Simulation summary

Q: What does r2SCAN give for an In atom (neighbours O at 2.13, 2.13, 2.16 and 2.20 Å; nearest metal Zn at 2.82 Å; 3.67 Å from the defect) with the most spin in its sphere at an O vacancy holding one H (charge 0; as H on metal; the missing O was bonded to 1 In, 2 Ga and 1 Zn; nearest metals Ga at 1.8 Å, In at 2.5 Å, Ga at 2.6 Å, Zn at 2.6 Å and Zn at 3.3 Å) in a-InGaZnO4 at a low density of 5.53 g/cm³ (remark: a learned potential made the glass; it may ionize in a larger cell; this form is never the stable one in HSE06)?
A: The s-orbital spin population in the atom's PAW sphere is 0.142 electrons, the p spin population ρp inside the atom's PAW sphere is 0.094 electrons and the local d spin magnetization in the PAW sphere is 0.002 electrons.